Simulation summary

two-atom system of uncharged S and Te in free space, lowest electronic state located, positive if the negative end points away from Te; scalar-relativistic r2SCAN (remark: the basis may hold a barely bound electron too tightly); μ(R = 0.4 Å): -2.64 D
an isolated pair of neutral H and C atoms, lowest electronic state found, positive if the C end is positive; scalar-relativistic r2SCAN; μ(R = 0.25 Å): 0.43 D; μ(R = 0.3 Å): 0.27 D; μ(R = 0.35 Å): 0.14 D; μ(R = 0.4 Å): 0.03 D; μ(R = 0.45 Å): -0.05 D; μ(R = 0.5 Å): -0.11 D
two-atom system of uncharged Sb and Ir in free space, lowest electronic state located, positive if the negative end points away from Ir; scalar-relativistic r2SCAN; μ(R = 0.4 Å): 1.69 D; μ(R = 0.45 Å): 1.47 D; μ(R = 0.5 Å): 0.94 D; μ(R = 0.6 Å): 0.34 D; μ(R = 0.7 Å): -3.12 D; μ(R = 0.8 Å): -2.92 D
gaseous CuF; PBE0-D3(BJ); permanent dipole moment: 4.99 D; orbital energy of the HOMO: -7.45 eV; calculated energy difference between the LUMO and the HOMO: 4.41 eV; zero-point energy (ZPE): 3.7 kJ/mol; standard molar entropy at 298 K: 226 J/(mol K); harmonic frequency of the mode with the highest IR intensity: 619 cm-1
gaseous Ge(SiCl3)Cl3, name: trichloro(trichlorosilyl)germane; ωB97M-V without VV10//ωB97X-D3(BJ); permanent dipole moment: 1.55 D
an isolated pair of neutral As and Re atoms, lowest electronic state found, positive if the Re end is positive; scalar-relativistic r2SCAN; μ(R = 0.8 Å): -2.13 D; μ(R = 0.9 Å): -1.85 D; μ(R = 1 Å): -1.50 D; μ(R = 1.1 Å): -1.11 D; μ(R = 1.2 Å): -0.83 D; μ(R = 1.3 Å): -1.30 D
gaseous SbH2(SiMe3); PBE0-D3(BJ); permanent dipole moment: 1.57 D; orbital energy of the HOMO: -6.61 eV; calculated energy difference between the LUMO and the HOMO: 6.17 eV; zero-point energy (ZPE): 327.0 kJ/mol; standard molar entropy at 298 K: 415 J/(mol K); harmonic frequency of the mode with the highest IR intensity: 861 cm-1
gaseous Ag(hfac)(CO), hfac: hexafluoroacetylacetonato; PBE0-D3(BJ); permanent dipole moment: 4.53 D; orbital energy of the HOMO: -7.48 eV; calculated energy difference between the LUMO and the HOMO: 4.98 eV; zero-point energy (ZPE): 194.3 kJ/mol; standard molar entropy at 298 K: 542 J/(mol K); harmonic frequency of the mode with the highest IR intensity: 2241 cm-1
gaseous PtH(CH3)2(NH2)(cod), cod: 1,5-cyclooctadiene; ωB97X-D3(BJ); total dipole moment: 3.29 D
gaseous [InH2(NH2)]2; PBE0-D3(BJ); permanent dipole moment: 0.03 D; orbital energy of the HOMO: -7.57 eV; calculated energy difference between the LUMO and the HOMO: 6.76 eV; zero-point energy (ZPE): 206.5 kJ/mol; standard molar entropy at 298 K: 367 J/(mol K); harmonic frequency of the mode with the highest IR intensity: 1820 cm-1
gaseous Pd(tfac)2, tfac: trifluoroacetylacetonato; PBE0-D3(BJ); permanent dipole moment: 0.15 D; orbital energy of the HOMO: -7.05 eV; calculated energy difference between the LUMO and the HOMO: 4.87 eV; zero-point energy (ZPE): 477.4 kJ/mol; standard molar entropy at 298 K: 634 J/(mol K); harmonic frequency of the mode with the highest IR intensity: 1664 cm-1
two-atom system of uncharged Se and Sr in free space, lowest electronic state located, positive if the negative end points away from Sr; scalar-relativistic r2SCAN; μ(R = 2.2 Å): 8.48 D; μ(R = 2.4 Å): 9.93 D
gaseous pyridine; ωB97M-V without VV10//ωB97X-D3(BJ); permanent dipole moment: 2.26 D; mean static electronic polarisability: 9.42 Å3
gaseous Mo(CH3O)(OH)F4; ωB97X-D3(BJ); total dipole moment: 2.95 D
gaseous ZnF(OH), name: fluoro(hydroxo)zinc; ωB97M-V without VV10//ωB97X-D3(BJ); permanent dipole moment: 1.94 D
two-atom system of uncharged H and Sn in free space, lowest electronic state located, positive if the negative end points away from Sn; scalar-relativistic r2SCAN; μ(R = 0.6 Å): -0.11 D; μ(R = 0.7 Å): -0.22 D; μ(R = 0.8 Å): -0.27 D; μ(R = 0.9 Å): -1.63 D; μ(R = 1 Å): -1.57 D; μ(R = 1.1 Å): -1.42 D
gaseous Nb(HCOO)F4; ωB97X-D3(BJ); total dipole moment: 2.01 D
an isolated pair of neutral Zn and Ag atoms, lowest electronic state found, positive if the Ag end is positive; scalar-relativistic r2SCAN; μ(R = 1.3 Å): -0.38 D; μ(R = 1.4 Å): -0.37 D; μ(R = 1.5 Å): -0.37 D; μ(R = 1.6 Å): -0.36 D; μ(R = 1.8 Å): -0.33 D; μ(R = 2 Å): -0.33 D
gaseous WCl5(NiPr2); PBE0-D3(BJ); permanent dipole moment: 6.28 D; orbital energy of the HOMO: -7.88 eV; calculated energy difference between the LUMO and the HOMO: 3.45 eV; zero-point energy (ZPE): 534.9 kJ/mol; standard molar entropy at 298 K: 577 J/(mol K); harmonic frequency of the mode with the highest IR intensity: 352 cm-1
gaseous AlCl2(OSiMe3), name: dichloro(trimethylsiloxo)aluminium; ωB97M-V without VV10//ωB97X-D3(BJ); permanent dipole moment: 1.77 D
an isolated pair of neutral Al and Au atoms, lowest electronic state found, positive if the Au end is positive; scalar-relativistic r2SCAN; μ(R = 0.25 Å): -3.29 D; μ(R = 0.3 Å): -4.82 D; μ(R = 0.35 Å): -3.15 D; μ(R = 0.4 Å): -1.45 D; μ(R = 0.45 Å): -0.60 D; μ(R = 0.5 Å): 0.10 D
two-atom system of uncharged Ge and Pt in free space, lowest electronic state located, positive if the negative end points away from Pt; scalar-relativistic r2SCAN; μ(R = 1.4 Å): -0.91 D; μ(R = 1.5 Å): -0.69 D; μ(R = 1.6 Å): -0.59 D; μ(R = 1.8 Å): -0.65 D; μ(R = 2 Å): -0.98 D
gaseous VMe4; PBE0-D3(BJ); permanent dipole moment: 0.00 D; orbital energy of the HOMO: -6.35 eV; calculated energy difference between the LUMO and the HOMO: 4.24 eV; zero-point energy (ZPE): 359.5 kJ/mol; standard molar entropy at 298 K: 414 J/(mol K); harmonic frequency of the mode with the highest IR intensity: 604 cm-1
gaseous In(OiPr); PBE0-D3(BJ); permanent dipole moment: 1.33 D; orbital energy of the HOMO: -6.61 eV; calculated energy difference between the LUMO and the HOMO: 5.27 eV; zero-point energy (ZPE): 253.7 kJ/mol; standard molar entropy at 298 K: 360 J/(mol K); harmonic frequency of the mode with the highest IR intensity: 1198 cm-1